Simulation summary

According to DFT (r2SCAN), the calcium lanthanum gold silicide CaLaAuSi3 [Fmmm, orthorhombic] has a unscreened plasma energy of free electrons of 3.11 eV, a least unscreened plasma energy over polarisations of 2.63 eV, a lowest plasmon of 13.78 eV, a sunlight absorbed by an opaque piece of 53 %, a daylight through a 10 nm film of 24 % and a width of hyperbolic range of 0.00 eV.
According to DFT (r2SCAN), the Ba-Ir-Al compound BaIr2Al9 [P6/mmm, hexagonal] has a unscreened plasma energy of free electrons of 3.25 eV, a least unscreened plasma energy over polarisations of 2.76 eV, a lowest plasmon of 13.88 eV, a sunlight absorbed by an opaque piece of 47 %, a daylight through a 10 nm film of 12 % and a width of hyperbolic range of 0.17 eV.
At the DFT (r2SCAN) level, Y2Ru2Si2B [C2/m] shows a unscreened plasma energy of free electrons of 3.08 eV, a least unscreened plasma energy over polarisations of 2.07 eV, a lowest plasmon of 17.31 eV, a sunlight absorbed by an opaque piece of 53 %, a daylight through a 10 nm film of 29 % and a width of hyperbolic range of 0.00 eV.
According to DFT (r2SCAN), ZrTiAuIn [P4mm] has a unscreened plasma energy of free electrons of 4.34 eV, a least unscreened plasma energy over polarisations of 3.20 eV, a lowest plasmon of 13.04 eV, a sunlight absorbed by an opaque piece of 44 %, a daylight through a 10 nm film of 30 % and a width of hyperbolic range of 0.00 eV.
According to DFT (r2SCAN), the La-Ni-Zn compound La4NiZn [F-43m, cubic] has a unscreened plasma energy of free electrons of 1.43 eV, a lowest plasmon of 10.12 eV, a plasmonic quality −ε1/ε2 at 633 nm of 0.67, a sunlight absorbed by an opaque piece of 32 %, a daylight through a 10 nm film of 22 % and a mean interband ε2 from 800 to 2500 nm of 63.
According to DFT (r2SCAN), the Y-Mg-Rh compound YMg2Rh3 [P-3m1, trigonal] has a unscreened plasma energy of free electrons of 4.48 eV, a least unscreened plasma energy over polarisations of 4.36 eV, a lowest plasmon of 12.87 eV, a plasmonic quality −ε1/ε2 at 633 nm of 0.24, a sunlight absorbed by an opaque piece of 37 % and a daylight through a 10 nm film of 28 %.
At the DFT (r2SCAN) level, the strontium silver germanide Sr2AgGe2 [C2/m, monoclinic] shows a unscreened plasma energy of free electrons of 2.55 eV, a least unscreened plasma energy over polarisations of 1.55 eV, a lowest plasmon of 12.22 eV, a sunlight absorbed by an opaque piece of 58 %, a daylight through a 10 nm film of 32 % and a width of hyperbolic range of 0.05 eV.
According to DFT (r2SCAN), BaAlGe [P63/mmc] has a unscreened plasma energy of free electrons of 3.36 eV, a least unscreened plasma energy over polarisations of 2.40 eV, a lowest plasmon of 11.26 eV, a sunlight absorbed by an opaque piece of 60 %, a daylight through a 10 nm film of 31 % and a width of hyperbolic range of 0.15 eV.